compound; symmetry; case; measured; functional; remark; result
Hg3TeI4; I-4m2; -; "Hg3TeI4 (cubic, F-43m): density = 7.03 g/cm³ (experimental; cell contents Hg2.48Te0.8I3.20)"; r²SCAN+rVV10; -; "D_calc 6.52 g cm⁻³; decomposition energy ΔEd (compound minus competing phases) 34 meV atom⁻¹; cohesive energy per atom 1.60 eV/atom"
ruthenium monoboride (RuB); P-6m2; dilute limit of Nb doping; -; DFT-r2SCAN; -; "enthalpy of solution of Nb 0.87 eV; enthalpy of dissolution per Nb atom at saturation 2.30 eV; lattice volume change per dissolved niobium atom 5.2 Å3"
TaNiAs; Pnma; -; -; DFT-r2SCAN; -; "D_calc 12.41 g cm⁻³; decomposition energy ΔEd (compound minus competing phases) 36 meV atom⁻¹; cohesive energy per atom 5.61 eV/atom; DOS at EF 0.12 per eV per atom"
AgZnInSe3; Cm; -; -; DFT-r2SCAN; -; bulk modulus K 55 GPa
BaGe(AsO4)2; C2/m; -; -; DFT-HSE06; -; calculated VBM–CBM gap 5.09 eV
ZnNiGeO4; P4_122; (112) facet; -; r²SCAN+U; -; γ_surf 1.57 J/m^2
Cr3RhN; Pm-3m; (100) facet, no spin; -; DFT-r2SCAN; -; γ_surf 2.51 J/m^2
Cu4Hg8Ga3IrS16; I-4; -; -; DFT-r2SCAN; -; "D_calc 6.55 g cm⁻³; decomposition energy ΔEd (compound minus competing phases) 80 meV atom⁻¹; cohesive energy per atom 2.93 eV/atom"
Ag2HgGeTeSe3; P1; -; -; r²SCAN+rVV10; -; "D_calc 6.67 g cm⁻³; decomposition energy ΔEd (compound minus competing phases) 20 meV atom⁻¹; cohesive energy per atom 2.91 eV/atom"
Fe5Co3; Im-3m; (100) facet; -; DFT-r2SCAN; -; γ_surf 2.92 J/m^2
NbBe; Cmcm; (010) facet; -; DFT-r2SCAN; -; vacuum work function 3.49 eV
dicalcium silicate (Ca2SiO4); Pbam; face: (0 1 0); -; a search for surface states (r²SCAN); "a learned potential puts a cut that couldn't be used 0.79 J/m² lower; the crystal distorts in a learned potential"; calculated surface band gap 3.07 eV
In7AlAs8; F-43m; (110) surface; -; r²SCAN+rVV10; -; γ_surf 0.72 J/m^2
Ta2Al4C5; R-3m; As_i; -; DFT-r2SCAN; -; "binding energy (BE) of one additional As atom -4.97 eV; volume occupied by a single inserted As atom 14.7 Å3; change in total magnetization of the cell upon insertion of one As atom 0.00 μB"
Y3IrO6; R-3; Cr_Y; -; r²SCAN, against HSE06's band edges; -; "acceptor energy level EA measured from the top of the valence band 2.17 eV; deepest defect level measured from the nearest band edge 1.68 eV"
La4Ga2O; I4/mmm; -; -; r²SCAN+rVV10; -; bulk modulus K 61 GPa
Zr3PtC; Pnma; (100) facet; -; r²SCAN+rVV10; -; vacuum work function 2.96 eV
hafnium diselenide (HfSe2); P-3m1; -; -; a calculation of effective masses (r²SCAN on HSE06+D3's structure, without spin-orbit coupling); -; "m*e along the lightest axis 0.36 m_0; largest principal value of the conduction-band effective mass tensor 1.35 m_0; electron density-of-states effective mass 1.54 m_0; energy of the next band above the CBM at the same k-point, relative to the CBM 3.04 eV; minimum energy separation to the next conduction band for states near the CBM 2.81 eV; energy separation between the CBM and the opposite-spin conduction band edge 0.00 eV"
ordered Ba0.75Sr0.25O; Pm-3m; -; -; DFT-r2SCAN; -; "elongation of the Wulff polyhedron 1; Wulff shape flatness 1; Wulff area fraction of the main facet family 100 %; weighted surface energy γ̄ (Wulff shape) 0.41 J/m^2; formation energy at a particle size of 5 nm -2.700 eV/atom; sphericity of the equilibrium crystal shape 0.806"
TaNb4C4; Cm; (151) facet; -; DFT-r2SCAN; -; γ_surf 1.98 J/m^2
Sc3O4Br; Pmmn; -; -; DFT-r2SCAN; -; formation enthalpy -3.41 eV/atom
La4In2O; I4/mmm; -; -; r²SCAN+rVV10; -; "elongation of the Wulff polyhedron 1; Wulff shape flatness 1.22; Wulff area fraction of the main facet family 32 %; weighted surface energy γ̄ (Wulff shape) 0.899 J/m^2; formation energy at a particle size of 5 nm -1.039 eV/atom; sphericity of the equilibrium crystal shape 0.94"
AgBiO2; P2_1/m; -; -; optB86b-vdW; -; formation enthalpy -0.87 eV/atom
CuPt5S8; F-43m; -; -; DFT-r2SCAN; -; net magnetization 0.00 μB per atom